Computed values

V_N near the interface of SiO2 and Si3N4, with SiO2 on top, 6.2 Å into the amorphous Si3N4 from interface 2, at a site bonded to 3 Si
functional: HSE06
remark: one site in one model; one charge is only metastable; the glass itself may hold the carrier; not converged with the cell's size; this method missed its lab check
ε(-3/-4) − E_VBM, a-Si3N4: 4.45 eV
energy from the -3/-4 transition level up to the amorphous Si3N4 CBM: -0.01 eV
ε(-3/-4) − E_VBM, a-SiO2: 6.79 eV
energy from the -3/-4 transition level up to the amorphous SiO2 CBM: 0.68 eV